r2SCAN+rVV10 run on bare Ru(0001), reaction HfCp(NMe2)3 → C11H22HfN3* + H* (by C-H scission; HfCp(NMe2)3 = (cyclopentadienyl)tris(dimethylamido)hafnium) at a full inhibitor layer of hexafluoroacetylacetone (enol) (bound by Hhfac → C5HO2F6* + ½ H2; 2.5 per nm²), 1.57 nm² cell (remark: not checked against measurements; a product has no bond to the surface, and might desorb; the inhibitors move aside, over an unknown barrier) finished: ΔE_r for forming the adsorbed products from the non-interacting reactants = -1.17 eV
r2SCAN+rVV10//rev-vdW-DF2 run on the reaction Al(CH3)2F* → Al(CH3)2* + F* on Mo(111) (remark: this method puts whole depositions too far uphill) finished: reaction energy with each species adsorbed separately = 0.69 eV
r2SCAN+rVV10 run on methylated amorphous SiO2 (a model of SiOCH), with 2.8 Si-CH3 and 1.4 OH per nm², reaction O-H* + Ru(tmm)(CO)3 → O-Ru(CO)3(tmm·H)* (Ru(tmm)(CO)3 = tricarbonyl(trimethylenemethane)ruthenium), 1.45 nm² cell (remark: not checked against measurements; one patch of a glass that a learned potential made; the slab may have a lower form) finished: ΔE_r for forming the adsorbed products from the non-interacting reactants = -0.82 eV
r2SCAN+rVV10 run on amorphous Al2O3 with 7.2 OH per nm², reaction O-[C2H6ClSi]* + MoCl5 → O-MoCl4* + [C2H6ClSi]Cl at a full inhibitor layer of dichlorodimethylsilane (bound by SiMe2Cl2 + H* → SiC2H6Cl* + HCl; 3.6 per nm²), less one molecule per cell,, 1.11 nm² cell (remark: not checked against measurements; one patch of a glass that a learned potential made; the slab has a lower form) finished: ΔE_r for forming the adsorbed products from the non-interacting reactants = -0.89 eV